DFT results

a-HfO₂ with a surface OH coverage of 6.7 per nm², reaction O-H* + Hf(NMe2)4 → O-Hf(NMe2)3* + HNMe2 (Hf(NMe2)4 = tetrakis(dimethylamido)hafnium) at a full inhibitor layer of 1,2-ethanedithiol (bound by ethanedithiol + OH* → C2H5S2* + H2O; 3.3 per nm²), less one molecule per cell,, lateral cell area: 1.19 nm² / rev-vdW-DF2//r2SCAN+rVV10 (remark: not checked against measurements; from a constrained structure, not a true saddle; one patch of a glass that a learned potential made) / ΔE‡ relative to the separated reactants -1.31 eV / shift of the transition-state energy by the inhibitor, inhibited less uninhibited surface, each at its best site 0.36 eV